Calculations on InAl2P3 (space group P3m1) (at 6 gigapascals) with PBE (remark: without LO-TO splitting) yield a top optical phonon of 465 cm⁻¹.
With PBEsol, we obtain for CaH2 (space group Fm-3m) (remark: without LO-TO splitting) a top optical phonon of 938 cm⁻¹.
With PET-MAD-S 1.6 (machine-learned potential), we obtain for Ge2BiSb3Te8 (space group R3m) (remark: without LO-TO splitting) a top optical phonon of 150 cm⁻¹.
With r2SCAN, we obtain for Sn3SeTe2 (space group P-3m1) (remark: without LO-TO splitting) a top optical phonon of 141 cm⁻¹.